[r2SCAN+rVV10] tetragonal Na2MgP (space group P4/nmm, no. 129): mass per unit volume = 1.68 g/cc, E_hull (compound itself excluded from the hull) = 47 meV/atom, crystal binding energy relative to isolated atoms = 2.43 eV atom⁻¹, D(EF) = 0.12 per eV per atom
[r²SCAN] rhombohedral TlInO2 (space group R-3m, no. 166): mass per unit volume = 9.43 g/cc, E_hull (compound itself excluded from the hull) = 70 meV/atom, crystal binding energy relative to isolated atoms = 3.88 eV atom⁻¹